Relaxed structures from a DFT study of Cu on Ga's site at the Ga core of the Lomer edge dislocation in GaAs (F-43m)

They can include metastable forms and reference structures, such as a clean host or a free molecule. Learned potentials proposed many of the starting structures, and made any amorphous part.

The defect in the dipole's cell (As280CuGa279, charge +1, net moment 1 μB), relaxed in r2SCAN:
560
Lattice="19.9079 -20.1493 -2.0116 19.9108 20.1493 1.9971 0 0 16.0337" pbc="T T T"
Ga 19.949 -18.001 -0.007
As 22.045 -16.561 -0.008
As 18.073 -16.51 -0.008
Ga 24.432 -12.277 -0.009
Ga 20.442 -12.247 -0.009
Ga 16.55 -12.142 -0.007
Ga 12.637 -11.98 -0.006
As 26.508 -10.874 -0.01
As 18.534 -10.752 -0.008
As 22.454 -10.809 -0.01
As 10.618 -10.677 -0.006
As 14.642 -10.678 -0.007
Ga 8.614 -6.707 -0.004
Ga 12.641 -6.69 -0.007
Ga 16.52 -6.549 -0.008
Ga 20.36 -6.462 -0.009
Ga 24.374 -6.462 -0.01
Ga 28.466 -6.372 -0.011
Ga 32.58 -6.376 -0.012
As 10.621 -5.42 -0.005
As 6.727 -5.232 -0.003
As 14.518 -5.205 -0.009
As 18.36 -5.011 -0.009
As 22.317 -5.023 -0.009
As 26.355 -4.971 -0.01
As 34.693 -4.975 -0.012
As 30.525 -4.852 -0.011
Ga 8.796 -1.464 -0.004
Ga 12.583 -1.432 -0.008
Ga 5.484 -0.833 -0.002
Cu 15.545 -0.793 -0.008
Ga 1.524 -0.747 -0.001
Ga 19.642 -0.74 -0.006
Ga 23.715 -0.7 -0.009
Ga 37.319 -0.699 -0.014
Ga 27.816 -0.621 -0.011
Ga 33.231 -0.62 -0.013
As 16.141 -2.136 1.909
As 19.553 -19.402 1.997
Ga 18.292 -15.094 1.996
Ga 22.257 -15.136 1.997
As 20.328 -13.67 1.995
As 24.344 -13.731 1.995
As 16.477 -13.518 1.997
Ga 18.537 -9.357 1.995
Ga 22.455 -9.362 1.993
Ga 26.498 -9.384 1.995
Ga 30.522 -9.394 1.994
Ga 10.623 -9.336 1.997
Ga 14.642 -9.336 1.998
As 8.606 -8.029 2.006
As 12.635 -8.021 2
As 16.585 -7.928 1.994
As 20.474 -7.895 1.992
As 24.463 -7.923 1.994
As 28.51 -7.869 1.994
Ga 10.637 -4.086 1.967
Ga 6.808 -3.892 2.013
Ga 14.483 -3.848 2.009
Ga 18.125 -3.602 2.011
Ga 22.124 -3.591 1.995
Ga 26.218 -3.516 1.993
Ga 34.828 -3.521 1.992
Ga 30.523 -3.359 1.993
As 5.115 -2.215 2.013
As 20.043 -2.153 1.992
As 24.057 -2.117 1.995
As 36.992 -2.117 1.99
As 28.223 -2.022 1.993
As 32.828 -2.022 1.992
Ga 12.995 1.936 2.031
Ga 17.153 2.046 1.973
Ga 4.058 2.109 2.012
Ga 21.183 2.135 1.992
Ga 25.126 2.202 1.995
Ga 35.923 2.206 1.99
Ga 28.791 2.681 1.993
Ga 32.259 2.681 1.991
As 10.596 3.151 2.017
As 6.245 3.481 2.004
As 14.974 3.463 2.005
As 19.076 3.553 1.99
As 23.062 3.629 1.995
As 26.767 3.931 1.993
As 34.282 3.933 1.991
As 30.525 4.278 1.992
Ga 8.596 7.737 2.004
Ga 12.627 7.724 2.001
Ga 16.704 7.857 1.997
Ga 20.695 7.888 1.996
Ga 24.593 8 1.995
Ga 28.512 8.167 1.993
As 10.615 9.252 2.001
As 14.628 9.264 1.999
As 18.684 9.329 1.998
As 22.605 9.387 1.995
As 26.502 9.465 1.994
Ga 24.631 13.575 1.995
Ga 16.76 13.677 1.999
Ga 20.765 13.665 1.997
As 18.821 15.119 1.997
As 22.781 15.107 1.996
As 8.814 -2.562 2.092
As 12.452 -2.564 2.079
Ga 8.21 1.958 2.053
Ga 19.95 -18.001 4.001
As 22.044 -16.562 3.999
As 18.073 -16.51 4
Ga 24.432 -12.276 3.999
Ga 20.442 -12.247 3.999
Ga 16.55 -12.143 4.002
Ga 12.635 -11.98 4.002
As 26.508 -10.873 4
As 18.534 -10.752 3.999
As 22.454 -10.809 3.997
As 10.618 -10.674 4.003
As 14.642 -10.68 4.002
Ga 8.638 -6.682 4.005
Ga 12.614 -6.672 3.997
Ga 16.521 -6.568 4.004
Ga 20.376 -6.477 4
Ga 24.378 -6.463 3.998
Ga 28.467 -6.372 3.997
Ga 32.581 -6.375 3.997
As 10.623 -5.363 4.006
As 6.726 -5.237 4.02
As 14.525 -5.226 4.009
As 18.369 -5.037 3.999
As 22.322 -5.025 3.998
As 26.357 -4.971 3.998
As 34.694 -4.975 3.996
As 30.526 -4.852 3.997
Ga 11.852 -1.186 4.046
Ga 15.724 -0.884 3.971
Ga 5.543 -0.815 4.018
Ga 1.535 -0.742 4.009
Ga 19.695 -0.747 3.994
Ga 23.729 -0.699 3.998
Ga 37.321 -0.698 3.995
Ga 27.82 -0.621 3.997
Ga 33.232 -0.62 3.996
As 7.739 0.545 4.019
As 13.522 0.538 4
As 3.674 0.701 4.01
As 17.557 0.689 4.006
As 21.588 0.742 4
As 25.624 0.816 3.999
As 35.429 0.819 3.994
As 29.283 1.344 3.997
As 31.77 1.345 3.996
Ga 10.603 4.668 4.024
Ga 6.402 4.926 4.012
Ga 14.826 4.91 4.002
Ga 18.873 4.988 3.995
Ga 22.847 5.045 3.999
Ga 26.679 5.302 3.997
Ga 34.374 5.305 3.995
Ga 30.527 5.577 3.996
As 8.573 6.235 4.011
As 12.649 6.222 4.008
As 16.792 6.407 4.003
As 20.805 6.462 3.997
As 24.662 6.625 3.998
As 28.516 6.835 3.997
As 32.537 6.837 3.995
Ga 14.638 10.755 4.003
Ga 18.682 10.775 4.002
Ga 22.604 10.78 3.999
Ga 26.509 10.805 4
As 16.676 12.217 4.003
As 20.667 12.244 4.001
As 24.561 12.21 4
As 12.63 12.277 4.004
Ga 19.007 16.549 4.002
Ga 22.968 16.513 4.003
As 21.091 18.001 4.002
Ga 9.42 -1.176 4.059
As 19.554 -19.402 6.005
Ga 18.293 -15.095 6.005
Ga 22.259 -15.137 6.003
As 20.329 -13.671 6.003
As 24.346 -13.732 6.002
As 16.477 -13.518 6.006
Ga 18.539 -9.362 6.005
Ga 22.459 -9.366 6.003
Ga 26.498 -9.382 6.002
Ga 30.524 -9.393 6.001
Ga 10.621 -9.332 6.005
Ga 14.633 -9.333 6.005
As 8.61 -8.018 6.01
As 12.63 -8.013 6.003
As 16.584 -7.936 6.008
As 20.477 -7.902 6.003
As 24.463 -7.923 6.002
As 28.511 -7.869 6.002
Ga 10.623 -4.024 6.011
Ga 6.841 -3.856 6.013
Ga 14.409 -3.86 6.008
Ga 18.175 -3.635 6.006
Ga 22.133 -3.596 6.003
Ga 26.221 -3.517 6.002
Ga 34.828 -3.52 6
Ga 30.524 -3.359 6.001
As 8.796 -2.511 6.013
As 12.451 -2.516 6.012
As 5.117 -2.212 6.015
As 16.131 -2.217 6.015
As 20.054 -2.148 6.004
As 24.061 -2.117 6.003
As 36.991 -2.117 5.999
As 28.224 -2.022 6.002
As 32.828 -2.022 6
Ga 8.194 1.936 6.023
Ga 13.06 1.91 6.006
Ga 4.056 2.107 6.015
Ga 17.181 2.09 6.005
Ga 21.192 2.14 6.004
Ga 25.13 2.203 6.004
Ga 35.924 2.206 5.998
Ga 28.794 2.681 6.001
Ga 32.26 2.682 6
As 10.615 3.118 6.01
As 6.242 3.476 6.011
As 14.995 3.47 6.008
As 19.097 3.579 6.007
As 23.068 3.633 6.005
As 26.771 3.932 6.002
As 34.283 3.933 5.999
As 30.527 4.278 6
Ga 8.595 7.737 6.014
Ga 12.63 7.726 6.01
Ga 16.706 7.861 6.007
Ga 20.696 7.888 6.003
Ga 24.593 8 6.003
Ga 28.513 8.168 6.001
As 10.616 9.252 6.01
As 14.63 9.266 6.009
As 18.686 9.331 6.007
As 22.606 9.387 6.003
As 26.502 9.464 6.005
Ga 24.633 13.574 6.006
Ga 16.761 13.677 6.007
Ga 20.767 13.666 6.006
As 18.822 15.12 6.007
As 22.783 15.106 6.008
Ga 19.95 -18.001 8.008
As 22.044 -16.561 8.008
As 18.074 -16.511 8.009
Ga 24.433 -12.277 8.006
Ga 20.444 -12.249 8.008
Ga 16.548 -12.141 8.009
Ga 12.634 -11.98 8.01
As 26.508 -10.873 8.005
As 18.535 -10.756 8.009
As 22.455 -10.812 8.007
As 10.619 -10.672 8.011
As 14.639 -10.678 8.009
Ga 8.635 -6.675 8.013
Ga 12.605 -6.675 8.009
Ga 16.508 -6.564 8.009
Ga 20.379 -6.482 8.008
Ga 24.379 -6.465 8.007
Ga 28.468 -6.373 8.006
Ga 32.581 -6.375 8.005
As 10.619 -5.363 8.012
As 6.73 -5.223 8.014
As 14.508 -5.226 8.009
As 18.369 -5.045 8.009
As 22.322 -5.026 8.008
As 26.358 -4.972 8.006
As 34.694 -4.975 8.005
As 30.526 -4.852 8.005
Ga 9.409 -1.223 8.013
Ga 11.845 -1.231 8.012
Ga 5.554 -0.811 8.015
Ga 15.694 -0.826 8.01
Ga 1.538 -0.74 8.016
Ga 19.698 -0.749 8.01
Ga 23.73 -0.7 8.008
Ga 37.322 -0.698 8.003
Ga 27.82 -0.621 8.006
Ga 33.232 -0.62 8.004
As 7.754 0.537 8.014
As 13.493 0.531 8.012
As 3.677 0.7 8.016
As 17.561 0.695 8.011
As 21.588 0.743 8.009
As 25.625 0.817 8.008
As 35.43 0.819 8.002
As 29.284 1.344 8.005
As 31.771 1.346 8.004
Ga 10.613 4.647 8.013
Ga 6.404 4.924 8.014
Ga 14.827 4.91 8.012
Ga 18.881 5.001 8.012
Ga 22.85 5.047 8.01
Ga 26.681 5.304 8.006
Ga 34.374 5.305 8.003
Ga 30.528 5.577 8.005
As 8.58 6.226 8.013
As 12.65 6.218 8.013
As 16.793 6.408 8.012
As 20.812 6.469 8.011
As 24.665 6.627 8.009
As 28.518 6.837 8.006
As 32.537 6.837 8.003
Ga 14.64 10.756 8.012
Ga 18.684 10.775 8.012
Ga 22.605 10.779 8.01
Ga 26.515 10.812 8.006
As 16.678 12.218 8.012
As 20.669 12.244 8.011
As 24.561 12.21 8.011
As 12.631 12.277 8.013
Ga 22.975 16.523 8.011
Ga 19.008 16.551 8.011
As 21.091 18.002 8.01
As 19.553 -19.402 10.013
Ga 18.292 -15.094 10.012
Ga 22.258 -15.136 10.011
As 20.328 -13.671 10.013
As 24.344 -13.731 10.011
As 16.477 -13.518 10.014
Ga 18.539 -9.363 10.012
Ga 22.459 -9.367 10.011
Ga 26.499 -9.385 10.01
Ga 30.523 -9.394 10.009
Ga 10.621 -9.332 10.016
Ga 14.633 -9.334 10.014
As 8.61 -8.018 10.016
As 12.629 -8.015 10.015
As 16.585 -7.937 10.01
As 20.478 -7.902 10.013
As 24.464 -7.924 10.011
As 28.511 -7.869 10.01
Ga 10.623 -4.024 10.013
Ga 6.842 -3.856 10.014
Ga 14.409 -3.862 10.01
Ga 18.174 -3.636 10.011
Ga 22.133 -3.596 10.013
Ga 26.221 -3.518 10.011
Ga 34.828 -3.52 10.009
Ga 30.524 -3.359 10.01
As 8.796 -2.511 10.011
As 12.451 -2.517 10.012
As 5.117 -2.212 10.015
As 16.13 -2.218 10.005
As 20.053 -2.149 10.016
As 24.061 -2.117 10.013
As 36.991 -2.117 10.007
As 28.224 -2.022 10.011
As 32.828 -2.022 10.008
Ga 8.194 1.937 10.005
Ga 13.059 1.909 10.018
Ga 4.055 2.107 10.016
Ga 17.179 2.088 10.019
Ga 21.192 2.139 10.015
Ga 25.131 2.203 10.013
Ga 35.924 2.207 10.006
Ga 28.794 2.681 10.01
Ga 32.26 2.682 10.009
As 10.615 3.118 10.016
As 6.241 3.477 10.016
As 14.994 3.469 10.017
As 19.096 3.577 10.017
As 23.068 3.633 10.014
As 26.771 3.932 10.01
As 34.283 3.933 10.008
As 30.527 4.278 10.009
Ga 8.596 7.737 10.013
Ga 12.63 7.726 10.015
Ga 16.707 7.861 10.017
Ga 20.695 7.887 10.019
Ga 24.595 8.003 10.013
Ga 28.513 8.17 10.009
As 10.616 9.252 10.016
As 14.63 9.266 10.016
As 18.686 9.33 10.017
As 22.606 9.386 10.016
As 26.504 9.469 10.012
Ga 24.642 13.585 10.012
Ga 16.762 13.678 10.016
Ga 20.769 13.668 10.015
As 18.823 15.12 10.014
As 22.784 15.109 10.013
Ga 19.949 -18.001 12.016
As 22.044 -16.561 12.016
As 18.073 -16.51 12.017
Ga 24.432 -12.277 12.016
Ga 20.442 -12.247 12.017
Ga 16.55 -12.142 12.017
Ga 12.635 -11.98 12.019
As 26.508 -10.874 12.014
As 18.534 -10.752 12.019
As 22.454 -10.81 12.017
As 10.618 -10.674 12.02
As 14.642 -10.679 12.017
Ga 8.638 -6.682 12.021
Ga 12.613 -6.675 12.021
Ga 16.522 -6.57 12.012
Ga 20.375 -6.477 12.016
Ga 24.378 -6.464 12.015
Ga 28.467 -6.373 12.014
Ga 32.58 -6.376 12.013
As 10.623 -5.363 12.018
As 6.727 -5.236 12.008
As 14.524 -5.232 12.006
As 18.369 -5.038 12.018
As 22.321 -5.025 12.018
As 26.357 -4.972 12.015
As 34.693 -4.975 12.013
As 30.525 -4.852 12.014
Ga 9.421 -1.175 11.966
Ga 11.852 -1.187 11.978
Ga 15.722 -0.889 12.049
Ga 5.543 -0.815 12.012
Ga 1.535 -0.742 12.022
Ga 19.694 -0.749 12.027
Ga 23.728 -0.699 12.018
Ga 37.321 -0.698 12.011
Ga 27.82 -0.621 12.015
Ga 33.231 -0.62 12.013
As 7.739 0.545 12.009
As 13.522 0.537 12.024
As 3.673 0.701 12.021
As 17.555 0.686 12.019
As 21.587 0.741 12.019
As 25.624 0.816 12.017
As 35.429 0.819 12.01
As 29.283 1.344 12.014
As 31.77 1.345 12.013
Ga 10.603 4.668 12.003
Ga 6.402 4.926 12.017
Ga 14.826 4.909 12.023
Ga 18.872 4.985 12.03
Ga 22.847 5.044 12.019
Ga 26.679 5.303 12.014
Ga 34.374 5.305 12.012
Ga 30.527 5.577 12.013
As 8.573 6.235 12.016
As 12.649 6.221 12.018
As 16.792 6.406 12.022
As 20.804 6.46 12.026
As 24.662 6.625 12.016
As 28.517 6.837 12.013
As 32.536 6.837 12.012
Ga 14.639 10.755 12.021
Ga 18.683 10.775 12.021
Ga 22.607 10.782 12.018
Ga 26.515 10.813 12.016
As 16.677 12.218 12.02
As 20.668 12.244 12.018
As 24.563 12.212 12.014
As 12.631 12.277 12.021
Ga 22.975 16.523 12.016
Ga 19.008 16.552 12.018
As 21.091 18.002 12.016
As 8.815 -2.561 13.933
As 12.455 -2.567 13.941
As 19.549 -19.4 14.022
Ga 18.293 -15.094 14.021
Ga 22.258 -15.137 14.021
As 20.329 -13.671 14.021
As 24.346 -13.733 14.02
As 16.477 -13.518 14.022
Ga 18.537 -9.357 14.023
Ga 22.455 -9.362 14.021
Ga 26.498 -9.384 14.019
Ga 30.522 -9.394 14.018
Ga 10.623 -9.336 14.025
Ga 14.642 -9.336 14.021
As 8.605 -8.029 14.02
As 12.635 -8.021 14.02
As 16.585 -7.928 14.024
As 20.474 -7.895 14.024
As 24.463 -7.923 14.02
As 28.51 -7.869 14.019
Ga 6.81 -3.891 14.015
Ga 14.484 -3.854 14.002
Ga 18.121 -3.602 14.005
Ga 22.122 -3.591 14.021
Ga 26.218 -3.517 14.019
Ga 34.828 -3.52 14.017
Ga 30.523 -3.359 14.018
As 5.115 -2.215 14.017
As 20.041 -2.153 14.028
As 24.056 -2.118 14.021
As 36.991 -2.117 14.015
As 28.222 -2.022 14.019
As 32.828 -2.023 14.017
Ga 12.994 1.935 13.992
Ga 8.21 1.957 13.976
Ga 4.058 2.109 14.019
Ga 21.183 2.134 14.027
Ga 25.126 2.202 14.021
Ga 35.923 2.206 14.014
Ga 28.791 2.681 14.018
Ga 32.259 2.681 14.017
As 10.596 3.151 14.009
As 6.245 3.481 14.024
As 14.972 3.462 14.021
As 19.073 3.549 14.035
As 23.061 3.629 14.024
As 26.767 3.931 14.018
As 34.282 3.933 14.016
As 30.525 4.278 14.017
Ga 8.596 7.737 14.023
Ga 12.627 7.724 14.024
Ga 16.704 7.857 14.027
Ga 20.695 7.889 14.025
Ga 24.592 8 14.019
Ga 28.512 8.168 14.018
As 10.615 9.252 14.025
As 14.628 9.264 14.025
As 18.684 9.329 14.025
As 22.605 9.388 14.022
As 26.501 9.465 14.017
Ga 24.634 13.576 14.019
Ga 16.761 13.677 14.024
Ga 20.767 13.667 14.022
As 18.822 15.12 14.022
As 22.783 15.107 14.018
Ga 10.637 -4.085 14.056
As 16.137 -2.14 14.114
Ga 17.147 2.041 14.052
As 7.715 0.626 16.031
As 17.457 0.595 16.034
As 3.655 0.716 16.032
As 13.558 0.687 16.029
As 21.563 0.731 16.026
As 25.615 0.814 16.025
As 35.428 0.819 16.019
As 29.28 1.345 16.022
As 31.767 1.344 16.021
Ga 10.601 4.665 16.03
Ga 6.406 4.926 16.031
Ga 14.818 4.899 16.03
Ga 18.873 4.987 16.028
Ga 22.846 5.045 16.026
Ga 26.678 5.303 16.023
Ga 34.374 5.305 16.02
Ga 30.527 5.577 16.021
As 8.574 6.235 16.03
As 12.646 6.22 16.03
As 16.787 6.4 16.029
As 20.804 6.462 16.027
As 24.661 6.625 16.024
As 28.516 6.835 16.022
As 32.537 6.837 16.02
Ga 14.638 10.754 16.029
Ga 18.682 10.775 16.028
Ga 22.604 10.781 16.026
Ga 26.509 10.805 16.021
As 16.676 12.217 16.028
As 20.667 12.244 16.026
As 24.561 12.21 16.024
As 12.63 12.277 16.029
Ga 19.007 16.549 16.026
Ga 22.969 16.513 16.023
As 21.091 18.001 16.024
